Formula & System & Method & Remark & Result \\
\hline
the aqueous cleavage of the Si-O bond of Si(OH)3-OGe(OH)3 (a cluster model of SiGe's oxide) by HF & 3 further explicit waters, etchant at 1 mol/L, associative path & ωB97M-V/C-PCM//B3LYP-D4 & this method missed its lab check & Gibbs free energy of the reactant complex relative to the separated reactants at 25 °C 18.2 kJ mol⁻¹; free energy of TS1 (Si–F formation with H transfer) relative to the isolated reactants at 25 °C 52.5 kJ mol⁻¹; G(first intermediate, adduct) − G(separated reactants) at 25 °C 32.5 kJ mol⁻¹; ΔG‡(TS2, H transfer) measured from the separated reactants at 25 °C 36.9 kJ mol⁻¹; ΔG(IM2) relative to isolated reactants (adduct, T = 25 °C) 22.7 kJ mol⁻¹; Gibbs free energy of TS3 (Si-O bond cleavage) relative to the separated reactants at 25 °C 24.8 kJ mol⁻¹ \\
In-Ga-Zn oxide (amorphous, 4:2:3 metal atomic ratio) & O atom (bonded to 3 In; 2.93 Å from the defect) at an O vacancy holding one H (charge +1; as H on metal; the missing O was bonded to 3 In and 1 Zn; nearest metals In at 2.1 Å, In at 2.3 Å, Zn at 2.4 Å, In at 2.7 Å and Zn at 3.1 Å) & HSE06 on r2SCAN geometries & such values missed their lab check; a learned potential made the glass & ¹⁷O quadrupolar coupling constant C_Q 5.20 MHz \\